DFT results

AlBN2 in P-4m2; MACE-MPA-0 (machine-learned potential) (remark: doubtful: the cell and its end members may not have kept one structure); excess enthalpy over a mechanical mixture of F-43m BN and F-43m AlN: 342.1 meV/atom